tetragonal Ta2CO (P4/mmm, No. 123) by DFT (PBEsol) -> B_0 303 GPa
rhombohedral Ta4W (R-3m, No. 166) by OFR2 -> mean atomic volume 17 Å^3/atom
monoclinic YP5 (yttrium pentaphosphide) (P2_1/m, No. 11), -0.8% strain applied along the [010] axis by r²SCAN+D3(BJ)-ATM -> strain energy per atom 0.655 meV/atom, applied uniaxial stress (σ > 0 for tension) -1.298 GPa
trigonal ZrPt2S2Te4 (P3m1, No. 156), pressure: 1.5 GPa by optPBE-vdW -> DOS within ~0.2 eV of E_F 0.460 states/eV per atom
monoclinic MgBe2Se3 (Cc, No. 9) by HSE06 hybrid DFT -> theoretical electronic band gap 3.6 eV
cubic NaMoTl2F6 (Fm-3m, No. 225), +2% (111) biaxial strain by BLYP -> total magnetic moment per atom 0.3 μ_B/atom
hexagonal Zr2AgAuZn2 (P-6m2, No. 187), pressure: 5 GPa by r2SCAN meta-GGA -> unit-cell edge length a 4.504 Å, length of lattice vector c 5.819 Å, calculated density 10.04 g/cm3, ⟨d_NN⟩ 2.694 Å, distance from silver to the closest atom in its first coordination shell 2.601 Å, longest Ag–neighbour distance in the first coordination sphere 2.987 Å
monoclinic MgHg2S3 (Cc, No. 9), +1.2% strain applied along the [010] axis by HSE06 hybrid DFT -> lowest zone-center optical phonon frequency (negative if imaginary) 27.29 cm^-1
tetragonal Nb2Co (I4/mcm, No. 140) by DFT-LDA -> mean atomic volume 15 Å^3/atom
tetragonal MgAu2Al (P4/mmm, No. 123) by DFT (PBEsol) -> formation enthalpy -0.5 eV atom⁻¹
monoclinic MgCdZn2Te4 (Cm, No. 8) by DFT (PBEsol) -> hole eff. mass (directional harmonic avg.) 0.225 m_0, G_VRH 17.19 GPa, E_Hill 45.61 GPa, highest phonon frequency at q = 0 for the cell used in the calculation 260.1 cm^-1, VRH Poisson's ratio 0.327, polycrystalline P-wave velocity 3.564 km s⁻¹
trigonal Zr2SSeTe2 (P3m1, No. 156) by rVV10 -> C33 39.96 GPa, C44 2.98 GPa, VRH Poisson's ratio 0.405
tetragonal BaAgGa6 (P4/mmm, No. 123) by optB88-vdW -> mean atomic volume 22 Å^3/atom
Cs3RbBr3I (Amm2) by r2SCAN meta-GGA -> effective mass of electrons 0.38 m_0
monoclinic Ca2ZnO3 (Cc, No. 9) by DFT (PBEsol) -> B_0 95 GPa
trigonal ZrMoSe3Te (P3m1, No. 156) by rVV10 -> C33 50.61 GPa, C44 6.84 GPa, VRH Poisson's ratio 0.317